r2SCAN predicts that an O interstitial (Oᵢ) in indium gallium zinc oxide InGaZnO₄ [P2/m] (Ga and Zn ordered in rows, charge 0, C1 but nearly Cs symmetry, local vibrational mode: the only one, mainly a stretch of O-O) (remark: its lab check passed, but had no case like this) has a change in harmonic vibrational frequency upon ¹⁸O labeling of the ¹⁶O atom of the defect of -25.5 cm^-1 and a Δω_harm (¹⁶O → ¹⁸O, one O at 1.45 Å from the defect O) of -29.9 cm^-1.
HSE06 gives a Cd-on-Si substitution (Cd(Si)) in α-quartz SiO₂ [P3₂21] (lowest-energy structure taken separately for each charge) (remark: not checked against measurements) a V_rel (q = -1, EF = VBM) of 27.2 Å³ and a relaxation volume ΔV_rel of the -1 charge state, Fermi energy at the conduction band edge of 10.3 Å³.